Simulation summary

r²SCAN predicts that Fe2Co3Ga [P-3m1] has a D(E$_{F}$) of 0.19 per eV per atom. r²SCAN gives tetragonal Al$_{2}$Pd$_{5}$U [No. 139] a C$_{11}$ of 212 GPa, a C$_{12}$ of 118 GPa, a C$_{13}$ of 121 GPa, a C$_{33}$ of 197 GPa, a C$_{44}$ of 63.8 GPa and a C$_{66}$ of 49.6 GPa. r²SCAN gives orthorhombic Ba$_{2}$GeSi [No. 38] an imaginary dielectric function ε$_{2}$ (interband only) at 3 eV of 14 and an imaginary dielectric function ε$_{2}$ (interband only) at 5 eV of 6.4. r2SCAN+rVV10 gives orthorhombic NiSr$_{4}$ [No. 64] a maximum ρλ over the transport axes of 60.2 ×10⁻¹⁶ Ω m².